Calculated properties

Crystal  Space group  System  Method  Remark  Result
Be17Zr2  R-3m  r2SCAN structure  r²SCAN + Boltzmann transport with a constant mean free path  this method missed its lab check; the bands' parts of the mean Hall coefficient nearly cancel, so unequal scattering could change even its sign  low-field ordinary Hall constant at 295 K for a field applied along the a direction (positive if hole-like) 1.05 ×10⁻¹⁰ m³/C; weak-field ordinary Hall constant at 295 K for a c-axis field (positive if hole-like) 0.935 ×10⁻¹⁰ m³/C; ordinary ⟨RH⟩ (295 K, B → 0, orientation average) 1.01 ×10⁻¹⁰ m³/C
Ga5Ta6  P63/mmc  r2SCAN structure  LAK + Boltzmann transport with a constant mean free path  the same calculation in r2SCAN missed its lab check  low-field ordinary Hall constant at 295 K for a field applied along the a direction (positive if hole-like) 6.87 ×10⁻¹⁰ m³/C; weak-field ordinary Hall constant at 295 K for a c-axis field (positive if hole-like) 7.30 ×10⁻¹⁰ m³/C; ordinary ⟨RH⟩ (295 K, B → 0, orientation average) 7.01 ×10⁻¹⁰ m³/C
ScGe2  Cmcm  r2SCAN structure, axes c < a < b  HSE06 + Boltzmann transport with a constant mean free path  the same calculation in r2SCAN missed its lab check; a component's sign depends on the scattering that is assumed; so anisotropic that a polycrystal's value can lie far from the mean  low-field ordinary Hall constant at 295 K for a field applied along the a direction (positive if hole-like) 1.33 ×10⁻¹⁰ m³/C; normal Hall coefficient at 295 K (low field along b, negative for n-type conduction) 1.13 ×10⁻¹⁰ m³/C; weak-field ordinary Hall constant at 295 K for a c-axis field (positive if hole-like) 3.51 ×10⁻¹⁰ m³/C; ordinary ⟨RH⟩ (295 K, B → 0, orientation average) 1.99 ×10⁻¹⁰ m³/C
Zn7Mo  Fm-3m  r2SCAN structure  HSE06 + Boltzmann transport with a constant mean free path  the same calculation in r2SCAN missed its lab check  low-field Hall coefficient R0 at T = 295 K -2.57 ×10⁻¹⁰ m³/C
Cu4Sc3Ge4  Immm  r2SCAN structure, axes a < b < c  r²SCAN + Boltzmann transport with a constant relaxation time  this method missed its lab check on Hall coefficients for a constant mean free path; a component's sign depends on the scattering that is assumed; so anisotropic that a polycrystal's value can lie far from the mean  low-field ordinary Hall constant at 295 K for a field applied along the a direction (positive if hole-like) 5.71 ×10⁻¹⁰ m³/C; normal Hall coefficient at 295 K (low field along b, negative for n-type conduction) -2.06 ×10⁻¹⁰ m³/C; weak-field ordinary Hall constant at 295 K for a c-axis field (positive if hole-like) 10.2 ×10⁻¹⁰ m³/C; ordinary ⟨RH⟩ (295 K, B → 0, orientation average) 4.63 ×10⁻¹⁰ m³/C
SrAg2Ge2  I4/mmm  r2SCAN structure  PBEsol + Boltzmann transport with a constant mean free path  the same calculation in r2SCAN missed its lab check; a component's sign depends on the scattering that is assumed  low-field ordinary Hall constant at 295 K for a field applied along the a direction (positive if hole-like) 0.715 ×10⁻¹⁰ m³/C; weak-field ordinary Hall constant at 295 K for a c-axis field (positive if hole-like) -0.593 ×10⁻¹⁰ m³/C; ordinary ⟨RH⟩ (295 K, B → 0, orientation average) 0.279 ×10⁻¹⁰ m³/C
Tl2Pd  I4/mcm  r2SCAN structure  PBEsol + Boltzmann transport with a constant relaxation time  the same calculation in r2SCAN missed its lab check on Hall coefficients for a constant mean free path; the mean Hall coefficient's sign depends on the scattering that is assumed  low-field ordinary Hall constant at 295 K for a field applied along the a direction (positive if hole-like) 1.16 ×10⁻¹⁰ m³/C; weak-field ordinary Hall constant at 295 K for a c-axis field (positive if hole-like) -1.01 ×10⁻¹⁰ m³/C; ordinary ⟨RH⟩ (295 K, B → 0, orientation average) 0.438 ×10⁻¹⁰ m³/C
NiLuB4  Pbam  r2SCAN structure, axes c < a < b  LAK + Boltzmann transport with a constant relaxation time  the same calculation in r2SCAN missed its lab check on Hall coefficients for a constant mean free path; the mean Hall coefficient's sign depends on the scattering that is assumed; so anisotropic that a polycrystal's value can lie far from the mean  low-field ordinary Hall constant at 295 K for a field applied along the a direction (positive if hole-like) 0.372 ×10⁻¹⁰ m³/C; normal Hall coefficient at 295 K (low field along b, negative for n-type conduction) 0.010 ×10⁻¹⁰ m³/C; weak-field ordinary Hall constant at 295 K for a c-axis field (positive if hole-like) 3.86 ×10⁻¹⁰ m³/C; ordinary ⟨RH⟩ (295 K, B → 0, orientation average) 1.41 ×10⁻¹⁰ m³/C
PdCoP  P4/nmm  r2SCAN structure  LAK + Boltzmann transport with a constant relaxation time  the same calculation in r2SCAN missed its lab check on Hall coefficients for a constant mean free path; the mean Hall coefficient's sign depends on the scattering that is assumed  low-field ordinary Hall constant at 295 K for a field applied along the a direction (positive if hole-like) 6.15 ×10⁻¹⁰ m³/C; weak-field ordinary Hall constant at 295 K for a c-axis field (positive if hole-like) -3.21 ×10⁻¹⁰ m³/C; ordinary ⟨RH⟩ (295 K, B → 0, orientation average) 3.03 ×10⁻¹⁰ m³/C
Zr2CuS4  Fd-3m  r2SCAN structure  PBEsol + Boltzmann transport with a constant relaxation time  the same calculation in r2SCAN missed its lab check on Hall coefficients for a constant mean free path  low-field Hall coefficient R0 at T = 295 K -6.31 ×10⁻¹⁰ m³/C
In2AuCa  Cmcm  r2SCAN structure, axes a < c < b  r²SCAN + spin-orbit coupling + Boltzmann transport with a constant relaxation time  the same calculation in r2SCAN missed its lab check on Hall coefficients for a constant mean free path  low-field ordinary Hall constant at 295 K for a field applied along the a direction (positive if hole-like) 0.020 ×10⁻¹⁰ m³/C; normal Hall coefficient at 295 K (low field along b, negative for n-type conduction) 5.21 ×10⁻¹⁰ m³/C; weak-field ordinary Hall constant at 295 K for a c-axis field (positive if hole-like) 4.55 ×10⁻¹⁰ m³/C; ordinary ⟨RH⟩ (295 K, B → 0, orientation average) 3.26 ×10⁻¹⁰ m³/C
Rh3HfB  Pm-3m  r2SCAN structure  HSE06 + Boltzmann transport with a constant relaxation time  the same calculation in r2SCAN missed its lab check on Hall coefficients for a constant mean free path; its Fermi surface is small, so slight doping could change this greatly; it has a gap, or nearly one, in some functional, so may be no metal; the mean Hall coefficient's sign depends on the scattering that is assumed  low-field Hall coefficient R0 at T = 295 K -347 ×10⁻¹⁰ m³/C
Ti2P  P-62m  r2SCAN structure  LAK + Boltzmann transport with a constant mean free path  the same calculation in r2SCAN missed its lab check  low-field ordinary Hall constant at 295 K for a field applied along the a direction (positive if hole-like) -2.31 ×10⁻¹⁰ m³/C; weak-field ordinary Hall constant at 295 K for a c-axis field (positive if hole-like) -3.83 ×10⁻¹⁰ m³/C; ordinary ⟨RH⟩ (295 K, B → 0, orientation average) -2.82 ×10⁻¹⁰ m³/C
Au4Lu  I4/m  r2SCAN structure  LAK + Boltzmann transport with a constant relaxation time  the same calculation in r2SCAN missed its lab check on Hall coefficients for a constant mean free path  low-field ordinary Hall constant at 295 K for a field applied along the a direction (positive if hole-like) 2.23 ×10⁻¹⁰ m³/C; weak-field ordinary Hall constant at 295 K for a c-axis field (positive if hole-like) -1.10 ×10⁻¹⁰ m³/C; ordinary ⟨RH⟩ (295 K, B → 0, orientation average) 1.12 ×10⁻¹⁰ m³/C
IrBaGe3  I4mm  r2SCAN structure  r²SCAN + Boltzmann transport with a constant relaxation time  this method missed its lab check on Hall coefficients for a constant mean free path; the mean Hall coefficient's sign depends on the scattering that is assumed  low-field ordinary Hall constant at 295 K for a field applied along the a direction (positive if hole-like) 2.19 ×10⁻¹⁰ m³/C; weak-field ordinary Hall constant at 295 K for a c-axis field (positive if hole-like) 6.08 ×10⁻¹⁰ m³/C; ordinary ⟨RH⟩ (295 K, B → 0, orientation average) 3.49 ×10⁻¹⁰ m³/C
CsCl-type TlCa  Pm-3m  r2SCAN structure  r²SCAN + Boltzmann transport with a constant mean free path  this method missed its lab check  low-field Hall coefficient R0 at T = 295 K 0.476 ×10⁻¹⁰ m³/C
InLi2  Cmcm  r2SCAN structure, axes c < a < b  PBEsol + Boltzmann transport with a constant mean free path  the same calculation in r2SCAN missed its lab check  low-field ordinary Hall constant at 295 K for a field applied along the a direction (positive if hole-like) 3.60 ×10⁻¹⁰ m³/C; normal Hall coefficient at 295 K (low field along b, negative for n-type conduction) 2.25 ×10⁻¹⁰ m³/C; weak-field ordinary Hall constant at 295 K for a c-axis field (positive if hole-like) 1.70 ×10⁻¹⁰ m³/C; ordinary ⟨RH⟩ (295 K, B → 0, orientation average) 2.52 ×10⁻¹⁰ m³/C
Ni5Sc9Ge8  Immm  r2SCAN structure, axes a < b < c  r²SCAN + Boltzmann transport with a constant relaxation time  this method missed its lab check on Hall coefficients for a constant mean free path; a component's sign depends on the scattering that is assumed; may not be converged; so anisotropic that a polycrystal's value can lie far from the mean  low-field ordinary Hall constant at 295 K for a field applied along the a direction (positive if hole-like) 5.27 ×10⁻¹⁰ m³/C; normal Hall coefficient at 295 K (low field along b, negative for n-type conduction) 0.438 ×10⁻¹⁰ m³/C; weak-field ordinary Hall constant at 295 K for a c-axis field (positive if hole-like) -0.121 ×10⁻¹⁰ m³/C; ordinary ⟨RH⟩ (295 K, B → 0, orientation average) 1.86 ×10⁻¹⁰ m³/C
TlAuSb  Pna21  r2SCAN structure, axes c < a < b  r²SCAN + spin-orbit coupling + Boltzmann transport with a constant mean free path  the same calculation in r2SCAN missed its lab check; without dispersion, so weakly bound layers or chains may lie too far apart; so anisotropic that a polycrystal's value can lie far from the mean  low-field ordinary Hall constant at 295 K for a field applied along the a direction (positive if hole-like) 28.4 ×10⁻¹⁰ m³/C; normal Hall coefficient at 295 K (low field along b, negative for n-type conduction) 12.2 ×10⁻¹⁰ m³/C; weak-field ordinary Hall constant at 295 K for a c-axis field (positive if hole-like) 19.8 ×10⁻¹⁰ m³/C; ordinary ⟨RH⟩ (295 K, B → 0, orientation average) 20.2 ×10⁻¹⁰ m³/C
AlScGe  Cmcm  r2SCAN structure, axes a < c < b  PBEsol + Boltzmann transport with a constant relaxation time  the same calculation in r2SCAN missed its lab check on Hall coefficients for a constant mean free path; a component's sign depends on the scattering that is assumed  low-field ordinary Hall constant at 295 K for a field applied along the a direction (positive if hole-like) -0.618 ×10⁻¹⁰ m³/C; normal Hall coefficient at 295 K (low field along b, negative for n-type conduction) -3.01 ×10⁻¹⁰ m³/C; weak-field ordinary Hall constant at 295 K for a c-axis field (positive if hole-like) 6.46 ×10⁻¹⁰ m³/C; ordinary ⟨RH⟩ (295 K, B → 0, orientation average) 0.943 ×10⁻¹⁰ m³/C
In2RuLi  Fm-3m  -  r²SCAN + Boltzmann transport with electron-phonon scattering  this method missed its lab check on Hall coefficients for a constant mean free path  low-field Hall coefficient R0 at T = 295 K 0.488 ×10⁻¹⁰ m³/C; phonon-limited Hall mobility μH at 295 K 4.3 cm² V⁻¹ s⁻¹
lanthanum ditelluride (LaTe2)  Pma2  r2SCAN structure, axes b < a < c  PBEsol + Boltzmann transport with a constant mean free path  the same calculation in r2SCAN missed its lab check; without dispersion, so weakly bound layers or chains may lie too far apart; so anisotropic that a polycrystal's value can lie far from the mean  low-field ordinary Hall constant at 295 K for a field applied along the a direction (positive if hole-like) -190 ×10⁻¹⁰ m³/C; normal Hall coefficient at 295 K (low field along b, negative for n-type conduction) -108 ×10⁻¹⁰ m³/C; weak-field ordinary Hall constant at 295 K for a c-axis field (positive if hole-like) 81.4 ×10⁻¹⁰ m³/C; ordinary ⟨RH⟩ (295 K, B → 0, orientation average) -72.4 ×10⁻¹⁰ m³/C
La4B2CI5  C2/m  r2SCAN structure, axes b < c < a  LAK + Boltzmann transport with a constant relaxation time  the same calculation in r2SCAN missed its lab check on Hall coefficients for a constant mean free path; without dispersion, so weakly bound layers or chains may lie too far apart; a component's sign depends on the scattering that is assumed; so anisotropic that a polycrystal's value can lie far from the mean; numerically unsure, as it hardly conducts in one direction  ordinary ⟨RH⟩ (295 K, B → 0, orientation average) -374 ×10⁻¹⁰ m³/C
Ti6O  P-31m  r2SCAN structure  HSE06 + Boltzmann transport with a constant mean free path  the same calculation in r2SCAN missed its lab check; the mean Hall coefficient's sign depends on the scattering that is assumed; so anisotropic that a polycrystal's value can lie far from the mean  low-field ordinary Hall constant at 295 K for a field applied along the a direction (positive if hole-like) -1.28 ×10⁻¹⁰ m³/C; weak-field ordinary Hall constant at 295 K for a c-axis field (positive if hole-like) 2.48 ×10⁻¹⁰ m³/C; ordinary ⟨RH⟩ (295 K, B → 0, orientation average) -0.025 ×10⁻¹⁰ m³/C